DFT results

crystal & symmetry & case & functional & result \\
\hline
ZrSnSe4 & - & sheet, -1.5% biaxial strain in its plane & SCAN & electron work function 6.0 eV \\
IrSi2 & Fm-3m & +2.4% [001] uniaxial strain, lateral dimensions fixed & DFT-PBEsol & lowest optical phonon frequency at Γ (imaginary shown as negative) 252.2 1/cm \\